Relaxed structures from a DFT study of Zr on Ga's site in GaAs (F-43m)

They can include metastable forms and reference structures, such as a clean host or a free molecule. Learned potentials proposed many of the starting structures, and made any amorphous part.

A periodic cell (As128Ga127Zr, net moment 1 μB), relaxed in DD-r2SCAN (8.6% exact exchange):
256
Lattice="-11.3151 11.3151 11.3151 11.3151 -11.3151 11.3151 11.3151 11.3151 -11.3151" pbc="T T T"
Ga 11.321 8.448 -8.435
Ga 8.446 11.322 -8.435
As 7.072 7.073 -7.071
As 9.896 9.897 -7.058
As 12.734 7.042 -7.033
As 7.041 12.735 -7.033
Ga 5.658 5.659 -5.659
Ga 11.312 5.638 -5.634
Ga 8.483 8.484 -5.649
Ga 5.637 11.313 -5.634
As 7.073 4.245 -4.245
As 12.73 4.231 -4.229
As 4.243 7.074 -4.245
As 9.898 7.069 -4.236
As 7.067 9.9 -4.236
As 4.229 12.731 -4.229
Ga 11.313 2.82 -2.821
Ga 16.973 2.827 -2.829
Ga 8.485 5.656 -2.825
Ga 14.143 5.654 -2.823
Ga 5.654 8.486 -2.825
Ga 11.314 8.484 -2.825
Ga 2.819 11.314 -2.821
Ga 8.483 11.315 -2.825
Ga 5.653 14.145 -2.823
As 7.068 1.413 -1.415
As 12.731 1.41 -1.411
As 9.899 4.24 -1.412
As 15.559 4.241 -1.413
As 4.258 4.259 -1.419
As 7.075 7.076 -1.413
As 12.728 7.07 -1.412
As 4.239 9.9 -1.412
As 9.9 9.902 -1.413
As 1.409 12.732 -1.411
As 7.069 12.73 -1.412
As 4.239 15.56 -1.413
Zr -0.001 0 0
Ga 5.654 0 0
Ga 11.314 0 0
Ga 16.973 0 0
Ga 8.483 2.827 0
Ga 14.145 2.827 0.001
Ga 2.854 2.855 0.002
Ga -0.001 5.656 0
Ga 5.665 5.666 0.001
Ga 11.314 5.655 0
Ga 2.825 8.484 0
Ga 8.488 8.489 0.001
Ga -0.001 11.315 0
Ga 5.654 11.315 0
Ga 2.825 14.146 0.001
Ga -0.001 16.975 0
As 7.068 -1.413 1.416
As 12.731 -1.41 1.412
As 18.388 -1.411 1.419
As 4.24 1.411 1.419
As 9.897 1.41 1.412
As 15.559 1.413 1.416
As 1.409 4.241 1.419
As 7.069 4.241 1.413
As 12.729 4.24 1.413
As -1.415 7.07 1.416
As 4.239 7.07 1.413
As 9.899 7.07 1.413
As 1.409 9.898 1.412
As 7.069 9.901 1.413
As -1.411 12.732 1.412
As 4.239 12.73 1.413
As 1.412 15.561 1.416
As -1.412 18.389 1.419
As 1.497 -1.498 1.521
As -1.499 1.498 1.521
Ga 5.66 -2.828 2.834
Ga 11.313 -2.82 2.821
Ga 16.973 -2.827 2.83
Ga 8.483 0 2.831
Ga 14.144 0 2.831
Ga 5.655 2.827 2.83
Ga 11.315 2.82 2.821
Ga 16.968 2.828 2.835
Ga -2.829 5.661 2.835
Ga 2.826 5.656 2.83
Ga 8.484 5.654 2.824
Ga 14.143 5.656 2.826
Ga -0.001 8.485 2.831
Ga 5.653 8.485 2.824
Ga 11.314 8.484 2.826
Ga -2.822 11.314 2.821
Ga 2.819 11.316 2.821
Ga 8.483 11.315 2.826
Ga -0.001 14.146 2.831
Ga 5.654 14.144 2.826
Ga -2.828 16.974 2.83
Ga 2.827 16.97 2.834
Ga 2.866 -0.007 2.88
Ga -0.008 2.867 2.88
As 7.073 -4.245 4.245
As 12.73 -4.231 4.23
As 9.899 -1.413 4.243
As 15.557 -1.414 4.246
As 7.071 1.414 4.246
As 12.729 1.413 4.243
As 4.24 4.242 4.244
As 9.898 4.23 4.23
As 15.555 4.245 4.245
As -4.246 7.074 4.245
As 1.413 7.072 4.246
As 7.066 7.067 4.235
As 12.729 7.069 4.237
As -1.415 9.9 4.243
As 4.229 9.899 4.23
As 9.899 9.9 4.237
As -4.232 12.731 4.23
As 1.412 12.73 4.243
As 7.067 12.731 4.237
As -1.415 15.558 4.246
As 4.243 15.556 4.245
As 4.272 -1.42 4.282
As 1.416 1.418 4.257
As -1.421 4.273 4.282
Ga 11.316 5.638 5.635
Ga 8.481 8.482 5.643
Ga 5.637 11.317 5.635
Ga 5.658 -5.659 5.659
Ga 2.832 -2.833 5.673
Ga 8.487 -2.828 5.659
Ga 14.142 -2.827 5.657
Ga -0.001 0 5.666
Ga 5.676 0.002 5.681
Ga 11.314 0 5.658
Ga -2.834 2.833 5.673
Ga 2.83 2.831 5.666
Ga 8.486 2.827 5.657
Ga 14.141 2.828 5.659
Ga -5.66 5.659 5.66
Ga 0.001 5.677 5.681
Ga 5.655 5.656 5.656
Ga -2.829 8.488 5.659
Ga 2.826 8.487 5.657
Ga -0.001 11.315 5.658
Ga -2.828 14.143 5.657
Ga 2.827 14.142 5.659
As 9.894 7.042 7.034
As 7.041 9.895 7.034
As 7.072 -7.073 7.072
As 4.247 -4.248 7.081
As 9.9 -4.243 7.07
As 1.414 -1.415 7.078
As 7.083 -1.416 7.086
As 12.727 -1.415 7.073
As -1.416 1.415 7.078
As 4.245 1.415 7.079
As 9.901 1.415 7.073
As -4.249 4.248 7.081
As 1.414 4.246 7.079
As 7.069 4.241 7.07
As 12.728 4.243 7.07
As -1.417 7.085 7.086
As 4.239 7.07 7.07
As -4.245 9.901 7.07
As 1.413 9.902 7.073
As -1.416 12.728 7.073
As 4.242 12.729 7.07
Ga 11.307 8.448 8.436
Ga 8.446 11.308 8.436
Ga 8.487 -5.659 8.486
Ga 14.142 -5.654 8.481
Ga 5.66 -2.83 8.492
Ga 11.314 -2.83 8.485
Ga 2.829 0 8.49
Ga 8.493 0.001 8.494
Ga -0.001 2.831 8.49
Ga 5.658 2.829 8.49
Ga 11.314 2.83 8.485
Ga -2.831 5.661 8.492
Ga 2.828 5.659 8.49
Ga 8.486 5.654 8.481
Ga 14.141 5.659 8.486
Ga -5.66 8.488 8.486
Ga -0.001 8.495 8.494
Ga 5.653 8.487 8.481
Ga -2.832 11.315 8.485
Ga 2.829 11.315 8.485
Ga -5.656 14.143 8.481
As 9.816 9.817 9.795
As 9.903 -7.074 9.897
As 7.073 -4.245 9.902
As 12.727 -4.245 9.9
As 4.244 -1.415 9.903
As 9.904 -1.417 9.904
As 1.412 1.413 9.902
As 7.074 1.415 9.903
As -1.416 4.245 9.903
As 4.237 4.238 9.902
As 9.9 4.245 9.9
As -4.246 7.074 9.902
As 1.414 7.075 9.903
As 7.055 7.056 9.896
As 12.724 7.074 9.897
As -7.075 9.905 9.897
As -1.418 9.905 9.904
As 4.244 9.902 9.9
As 7.073 12.726 9.897
Ga 8.459 -8.46 11.314
Ga 5.648 -5.649 11.315
Ga 2.825 -2.826 11.315
Ga 8.487 -2.831 11.316
Ga -0.001 0 11.316
Ga 5.659 0 11.316
Ga -2.827 2.826 11.315
Ga 2.825 2.826 11.316
Ga 8.487 2.831 11.315
Ga -5.65 5.649 11.315
Ga 5.648 5.649 11.316
Ga -0.001 5.66 11.315
Ga -8.462 8.46 11.314
Ga -2.832 8.488 11.316
Ga 2.83 8.488 11.315
Ga 8.459 8.46 11.317
As 7.055 -7.056 12.735
As 4.237 -4.239 12.729
As 1.412 -1.414 12.729
As 7.074 -1.415 12.728
As -1.415 1.413 12.729
As 4.244 1.414 12.728
As -4.24 4.239 12.729
As 1.413 4.245 12.728
As 7.073 4.245 12.729
As -7.057 7.056 12.735
As -1.416 7.075 12.728
As 4.244 7.074 12.729
Ga 5.658 -2.829 14.141
Ga 2.829 0 14.141
Ga -0.001 2.831 14.141
Ga 5.66 2.83 14.139
Ga -2.83 5.659 14.141
Ga 2.828 5.661 14.139
As 4.247 4.248 15.55
As 4.245 -1.415 15.552
As 1.414 1.415 15.553
As -1.417 4.246 15.552
Ga 5.676 -0.002 16.95
Ga -0.003 5.677 16.95
Ga 2.83 -2.831 16.965
Ga -0.001 0 16.965
Ga -2.832 2.831 16.965
Ga 2.831 2.833 16.958
As 4.272 1.42 18.349
As 1.419 4.273 18.349
As 4.24 -4.242 18.387
As 1.416 -1.418 18.374
As -1.419 1.418 18.374
Ga 2.866 0.007 19.751
Ga 0.005 2.867 19.751
As 1.497 1.498 21.11

A periodic cell (As128Ga127Zr, charge +1), relaxed in r2SCAN:
256
Lattice="-11.3357 11.3357 11.3357 11.3357 -11.3357 11.3357 11.3357 11.3357 -11.3357" pbc="T T T"
Ga 11.315 8.456 -8.455
Ga 8.455 11.316 -8.455
As 7.082 7.083 -7.082
As 12.758 7.064 -7.063
As 9.916 9.916 -7.071
As 7.063 12.759 -7.063
Ga 5.665 5.665 -5.665
Ga 11.329 5.654 -5.654
Ga 8.494 8.494 -5.657
Ga 5.653 11.329 -5.654
As 7.087 4.252 -4.251
As 4.251 7.087 -4.251
As 12.752 4.245 -4.245
As 9.918 7.083 -4.246
As 7.082 9.918 -4.246
As 4.244 12.753 -4.245
Ga 5.677 2.834 -2.833
Ga 11.334 2.831 -2.83
Ga 16.992 2.842 -2.841
Ga 2.833 5.677 -2.833
Ga 8.501 5.666 -2.83
Ga 14.165 5.67 -2.834
Ga 5.666 8.502 -2.83
Ga 11.334 8.501 -2.83
Ga 2.83 11.334 -2.83
Ga 8.5 11.334 -2.83
Ga 5.669 14.166 -2.834
Ga 2.841 16.993 -2.841
As 1.497 1.497 -1.497
As 7.089 1.418 -1.417
As 12.751 1.416 -1.416
As 18.406 1.42 -1.419
As 4.272 4.272 -1.423
As 9.919 4.251 -1.416
As 15.582 4.253 -1.417
As 1.417 7.09 -1.417
As 7.09 7.091 -1.417
As 12.751 7.085 -1.416
As 4.25 9.92 -1.416
As 9.919 9.92 -1.416
As 1.415 12.752 -1.416
As 7.085 12.752 -1.416
As 4.253 15.582 -1.417
As 1.419 18.407 -1.419
Zr 0 0 0
Ga 5.681 0 0
Ga 11.335 0 0
Ga 16.99 0 0
Ga 8.505 2.835 0.002
Ga 14.166 2.835 -0.001
Ga 2.88 2.88 0.021
Ga 0 5.681 0
Ga 5.682 5.682 0.007
Ga 11.335 5.668 0
Ga 2.835 8.505 0.002
Ga 8.505 8.505 0.002
Ga 0 11.336 0
Ga 5.667 11.336 0
Ga 2.835 14.166 -0.001
Ga 0 16.99 0
As 7.089 -1.417 1.418
As 12.751 -1.416 1.416
As 18.406 -1.419 1.42
As 4.264 1.42 1.42
As 9.919 1.416 1.416
As 15.581 1.418 1.418
As 1.419 4.265 1.42
As 7.089 4.253 1.418
As 12.751 4.251 1.416
As -1.418 7.09 1.418
As 4.253 7.089 1.418
As 9.919 7.085 1.416
As 1.415 9.92 1.416
As 7.085 9.92 1.416
As -1.416 12.752 1.416
As 4.25 12.752 1.416
As 1.417 15.582 1.418
As -1.42 18.407 1.42
As 1.497 -1.497 1.497
As -1.497 1.497 1.497
Ga 5.677 -2.833 2.834
Ga 11.334 -2.83 2.831
Ga 16.992 -2.842 2.842
Ga 8.505 0.002 2.835
Ga 14.166 -0.002 2.835
Ga 5.678 2.842 2.842
Ga 11.337 2.831 2.831
Ga 16.994 2.834 2.834
Ga -2.834 5.677 2.834
Ga 2.841 5.679 2.842
Ga 8.505 5.67 2.834
Ga 14.169 5.666 2.83
Ga 0.001 8.505 2.835
Ga 5.669 8.506 2.834
Ga 11.337 8.501 2.831
Ga -2.831 11.334 2.831
Ga 2.83 11.337 2.831
Ga 8.5 11.338 2.831
Ga -0.002 14.166 2.835
Ga 5.666 14.17 2.83
Ga -2.842 16.993 2.842
Ga 2.833 16.994 2.834
Ga 2.88 0.021 2.88
Ga 0.02 2.88 2.88
As 12.752 -4.245 4.245
As 9.918 4.245 4.245
As 7.084 7.084 4.249
As 12.753 7.083 4.247
As 4.244 9.919 4.245
As 9.918 9.918 4.246
As -4.245 12.753 4.245
As 7.082 12.753 4.247
As 7.087 -4.251 4.252
As 4.272 -1.423 4.273
As 9.919 -1.416 4.251
As 15.582 -1.417 4.253
As 1.419 1.42 4.265
As 7.089 1.418 4.254
As 12.751 1.416 4.251
As -1.424 4.272 4.273
As 4.253 4.254 4.254
As 15.584 4.252 4.252
As -4.252 7.087 4.252
As 1.417 7.089 4.254
As -1.416 9.92 4.251
As 1.415 12.752 4.251
As -1.418 15.582 4.254
As 4.251 15.584 4.252
Ga 5.665 -5.665 5.666
Ga 11.329 -5.654 5.654
Ga 2.833 -2.833 5.677
Ga 8.501 -2.83 5.666
Ga 14.165 -2.834 5.67
Ga 0 0 5.681
Ga 5.682 0.007 5.682
Ga 11.335 0 5.668
Ga -2.834 2.834 5.677
Ga 2.841 2.842 5.679
Ga 8.505 2.834 5.67
Ga 14.169 2.83 5.666
Ga -5.666 5.665 5.666
Ga 0.006 5.682 5.682
Ga 5.67 5.671 5.671
Ga 11.342 5.654 5.654
Ga -2.831 8.502 5.666
Ga 2.834 8.506 5.67
Ga 8.502 8.502 5.659
Ga -5.654 11.329 5.654
Ga 0 11.336 5.668
Ga 5.653 11.342 5.654
Ga -2.834 14.166 5.67
Ga 2.83 14.17 5.666
As 7.082 -7.082 7.083
As 12.758 -7.063 7.064
As 4.251 -4.251 7.087
As 9.918 -4.246 7.083
As 1.417 -1.417 7.09
As 7.09 -1.417 7.091
As 12.751 -1.416 7.085
As -1.418 1.418 7.09
As 4.253 1.418 7.09
As 9.919 1.416 7.086
As 7.084 4.249 7.085
As 12.753 4.247 7.083
As -4.252 4.252 7.087
As 1.417 4.253 7.09
As -7.083 7.082 7.083
As -1.418 7.091 7.091
As 4.248 7.084 7.084
As 9.912 7.064 7.064
As -4.247 9.918 7.083
As 1.416 9.92 7.086
As 7.063 9.913 7.064
As -7.064 12.759 7.064
As -1.417 12.752 7.086
As 4.246 12.753 7.083
Ga 11.315 -8.455 8.456
Ga 8.494 -5.657 8.494
Ga 5.666 -2.83 8.502
Ga 11.334 -2.83 8.501
Ga 2.835 0.002 8.506
Ga 8.505 0.002 8.506
Ga 0.001 2.835 8.506
Ga 5.669 2.834 8.506
Ga 11.337 2.831 8.501
Ga -2.831 5.666 8.502
Ga 2.834 5.67 8.506
Ga 8.502 5.659 8.503
Ga -5.658 8.494 8.494
Ga 0.001 8.505 8.506
Ga 5.658 8.502 8.502
Ga 11.355 8.456 8.456
Ga -8.456 11.316 8.456
Ga -2.831 11.334 8.501
Ga 2.83 11.337 8.501
Ga 8.455 11.356 8.456
As 9.838 9.839 9.839
As 9.916 -7.071 9.917
As 7.082 -4.246 9.918
As 4.25 -1.416 9.92
As 9.919 -1.416 9.92
As 1.415 1.416 9.92
As 7.085 1.416 9.92
As 4.244 4.245 9.919
As 9.918 4.246 9.919
As -1.416 4.251 9.92
As -4.247 7.083 9.918
As 1.416 7.085 9.92
As 7.063 7.064 9.913
As -7.071 9.916 9.917
As -1.417 9.92 9.92
As 4.245 9.918 9.919
Ga 8.455 -8.455 11.316
Ga 5.653 -5.654 11.329
Ga 2.83 -2.83 11.334
Ga 8.5 -2.83 11.334
Ga 0 0 11.336
Ga 5.667 0 11.336
Ga -2.831 2.831 11.334
Ga 2.83 2.831 11.338
Ga 8.5 2.831 11.338
Ga -5.654 5.654 11.329
Ga 0 5.668 11.336
Ga 5.653 5.654 11.342
Ga -8.456 8.456 11.316
Ga -2.831 8.501 11.334
Ga 2.83 8.501 11.338
Ga 8.455 8.456 11.356
As 7.063 -7.063 12.759
As 4.244 -4.245 12.753
As 1.415 -1.416 12.752
As 7.085 -1.416 12.752
As -1.416 1.416 12.752
As 4.25 1.416 12.752
As -4.245 4.245 12.753
As 7.082 4.247 12.753
As 1.415 4.251 12.752
As -7.064 7.064 12.759
As -1.417 7.085 12.752
As 4.246 7.083 12.753
Ga 5.669 -2.834 14.166
Ga 2.835 -0.002 14.166
Ga -0.002 2.835 14.166
Ga 5.666 2.83 14.17
Ga -2.834 5.67 14.166
Ga 2.83 5.666 14.17
As 4.253 -1.417 15.582
As 1.417 1.418 15.582
As -1.418 4.253 15.582
As 4.251 4.252 15.585
Ga 2.841 -2.842 16.993
Ga 0 0 16.991
Ga -2.842 2.842 16.993
Ga 2.833 2.834 16.995
As 1.419 -1.419 18.407
As -1.42 1.42 18.407

A periodic cell (As128Ga127Zr, net moment 1 μB), relaxed in r2SCAN:
256
Lattice="-11.3357 11.3357 11.3357 11.3357 -11.3357 11.3357 11.3357 11.3357 -11.3357" pbc="T T T"
Ga 11.341 8.464 -8.451
Ga 8.463 11.342 -8.451
As 7.085 7.086 -7.084
As 9.914 9.916 -7.071
As 12.757 7.056 -7.046
As 7.054 12.758 -7.046
Ga 5.668 5.669 -5.669
Ga 8.498 8.499 -5.659
Ga 11.332 5.649 -5.644
Ga 5.647 11.334 -5.644
As 7.086 4.252 -4.252
As 4.251 7.087 -4.252
As 12.753 4.238 -4.237
As 9.916 7.082 -4.244
As 7.08 9.918 -4.244
As 4.237 12.754 -4.237
Ga 11.334 2.826 -2.826
Ga 17.004 2.832 -2.834
Ga 8.5 5.666 -2.83
Ga 14.169 5.664 -2.829
Ga 5.665 8.502 -2.83
Ga 11.334 8.5 -2.83
Ga 2.824 11.335 -2.826
Ga 8.499 11.335 -2.83
Ga 5.663 14.17 -2.829
As 7.081 1.416 -1.418
As 12.754 1.413 -1.414
As 9.917 4.247 -1.415
As 15.587 4.248 -1.415
As 4.266 4.267 -1.422
As 7.088 7.089 -1.416
As 12.752 7.083 -1.415
As 4.246 9.918 -1.415
As 9.918 9.919 -1.416
As 1.412 12.755 -1.414
As 7.082 12.753 -1.415
As 4.247 15.588 -1.415
Zr -0.002 0 0
Ga 5.665 0 0
Ga 11.334 0 0
Ga 17.004 0 0
Ga 8.498 2.832 0
Ga 14.171 2.832 0.001
Ga 2.859 2.86 0.003
Ga -0.001 5.666 0
Ga 5.675 5.676 0.001
Ga 11.334 5.665 0
Ga 2.83 8.499 0
Ga 8.503 8.504 0.001
Ga -0.001 11.336 0
Ga 5.664 11.336 0
Ga 2.83 14.172 0.001
Ga -0.001 17.006 0
As 7.081 -1.416 1.419
As 12.754 -1.413 1.414
As 18.421 -1.413 1.421
As 4.248 1.413 1.421
As 9.915 1.413 1.414
As 15.588 1.416 1.419
As 1.412 4.249 1.421
As 7.082 4.248 1.416
As 12.752 4.247 1.415
As -1.417 7.083 1.419
As 4.247 7.083 1.416
As 9.917 7.083 1.416
As 1.412 9.916 1.414
As 7.082 9.919 1.416
As -1.414 12.755 1.414
As 4.246 12.754 1.415
As 1.415 15.589 1.419
As -1.414 18.423 1.421
As 1.497 -1.498 1.519
As -1.5 1.499 1.519
Ga 5.67 -2.833 2.84
Ga 11.334 -2.826 2.827
Ga 17.004 -2.832 2.835
Ga 8.499 0 2.836
Ga 14.17 0 2.836
Ga 5.665 2.832 2.835
Ga 11.335 2.826 2.827
Ga 16.999 2.833 2.84
Ga -2.834 5.671 2.84
Ga 2.831 5.666 2.835
Ga 8.5 5.664 2.829
Ga 14.169 5.666 2.831
Ga -0.001 8.5 2.836
Ga 5.663 8.501 2.829
Ga 11.335 8.5 2.831
Ga -2.827 11.335 2.827
Ga 2.824 11.336 2.827
Ga 8.498 11.336 2.831
Ga -0.001 14.171 2.836
Ga 5.665 14.17 2.831
Ga -2.833 17.005 2.835
Ga 2.832 17.001 2.84
Ga 2.871 -0.007 2.884
Ga -0.008 2.872 2.884
As 12.753 -4.238 4.238
As 9.916 4.238 4.238
As 7.079 7.08 4.243
As 12.753 7.082 4.245
As 4.237 9.917 4.238
As 9.917 9.918 4.245
As -4.239 12.754 4.238
As 7.08 12.754 4.245
As 7.086 -4.252 4.253
As 4.279 -1.422 4.29
As 9.917 -1.416 4.251
As 15.585 -1.416 4.254
As 1.419 1.42 4.265
As 7.084 1.416 4.254
As 12.752 1.416 4.251
As 4.248 4.249 4.252
As -1.424 4.28 4.29
As 15.583 4.252 4.253
As -4.253 7.087 4.253
As 1.415 7.085 4.254
As -1.417 9.918 4.251
As 1.415 12.753 4.251
As -1.418 15.587 4.254
As 4.251 15.584 4.253
Ga 11.337 5.649 5.645
Ga 5.647 11.338 5.645
Ga 5.668 -5.669 5.67
Ga 2.837 -2.838 5.684
Ga 8.502 -2.833 5.669
Ga 14.168 -2.833 5.667
Ga -0.001 0 5.676
Ga 5.686 0.002 5.691
Ga 11.335 0 5.668
Ga -2.839 2.838 5.684
Ga 2.835 2.836 5.677
Ga 8.501 2.832 5.667
Ga 14.167 2.833 5.669
Ga -5.67 5.669 5.67
Ga 0.001 5.687 5.691
Ga 5.665 5.667 5.667
Ga -2.834 8.503 5.669
Ga 2.831 8.502 5.667
Ga 8.497 8.498 5.653
Ga -0.001 11.336 5.668
Ga -2.834 14.169 5.667
Ga 2.832 14.168 5.669
As 9.912 7.056 7.047
As 7.054 9.913 7.047
As 7.085 -7.086 7.084
As 4.254 -4.256 7.094
As 9.918 -4.251 7.083
As 1.416 -1.418 7.092
As 7.096 -1.419 7.099
As 12.75 -1.417 7.086
As -1.419 1.418 7.092
As 4.253 1.418 7.092
As 9.919 1.417 7.086
As 7.082 4.249 7.083
As -4.257 4.256 7.094
As 1.417 4.254 7.092
As 12.751 4.251 7.083
As -1.42 7.097 7.099
As 4.247 7.083 7.083
As -4.252 9.919 7.083
As 1.416 9.92 7.086
As -1.418 12.752 7.086
As 4.25 12.752 7.083
Ga 8.502 -5.669 8.501
Ga 14.167 -5.665 8.497
Ga 5.67 -2.835 8.507
Ga 11.334 -2.836 8.501
Ga 2.835 0 8.505
Ga 8.509 0.001 8.51
Ga -0.001 2.836 8.505
Ga 5.669 2.834 8.506
Ga 11.335 2.836 8.501
Ga -2.836 5.671 8.507
Ga 2.833 5.67 8.506
Ga 8.501 5.665 8.497
Ga 14.167 5.669 8.501
Ga -5.671 8.504 8.501
Ga -0.001 8.51 8.51
Ga 5.664 8.503 8.497
Ga 11.328 8.464 8.452
Ga -2.837 11.336 8.501
Ga 2.834 11.336 8.501
Ga 8.463 11.329 8.452
Ga -5.666 14.169 8.497
As 9.836 9.837 9.818
As 9.921 -7.087 9.915
As 7.086 -4.253 9.92
As 12.75 -4.253 9.918
As 4.251 -1.417 9.921
As 9.922 -1.419 9.922
As 1.415 1.416 9.92
As 7.087 1.418 9.921
As 4.245 4.246 9.92
As -1.418 4.253 9.921
As 9.919 4.253 9.918
As -4.254 7.087 9.92
As 1.417 7.088 9.921
As 7.068 7.069 9.914
As 12.747 7.087 9.915
As -7.088 9.923 9.915
As -1.421 9.923 9.922
As 4.252 9.92 9.918
As 7.086 12.749 9.915
Ga 8.474 -8.475 11.334
Ga 5.658 -5.659 11.335
Ga 2.83 -2.832 11.336
Ga 8.503 -2.836 11.337
Ga -0.001 0 11.336
Ga 5.669 0 11.336
Ga -2.833 2.831 11.335
Ga 2.83 2.831 11.337
Ga 8.503 2.836 11.335
Ga -5.66 5.659 11.335
Ga -0.001 5.671 11.336
Ga 5.658 5.659 11.337
Ga -8.477 8.476 11.334
Ga -2.837 8.504 11.337
Ga 2.835 8.504 11.336
Ga 8.474 8.475 11.339
As 7.068 -7.069 12.759
As 4.245 -4.247 12.752
As 1.415 -1.416 12.752
As 7.087 -1.418 12.751
As -1.417 1.416 12.752
As 4.251 1.417 12.751
As -4.248 4.247 12.752
As 1.416 4.253 12.751
As 7.086 4.253 12.752
As -7.07 7.069 12.758
As -1.419 7.088 12.751
As 4.252 7.087 12.752
Ga 5.669 -2.834 14.167
Ga 2.835 0 14.167
Ga -0.001 2.836 14.167
Ga 5.67 2.835 14.165
Ga -2.835 5.67 14.167
Ga 2.834 5.671 14.165
As 4.253 -1.418 15.58
As 1.416 1.418 15.581
As -1.419 4.254 15.58
As 4.254 4.256 15.578
Ga 2.835 -2.836 16.996
Ga -0.001 0 16.996
Ga 5.686 -0.002 16.981
Ga -2.838 2.836 16.996
Ga 2.837 2.838 16.989
Ga -0.003 5.687 16.981
As 4.248 -4.249 18.42
As 1.419 -1.42 18.407
As -1.421 1.42 18.407
As 4.279 1.422 18.382
As 1.421 4.28 18.382
Ga 2.87 0.007 19.788
Ga 0.006 2.872 19.788
As 1.497 1.499 21.154
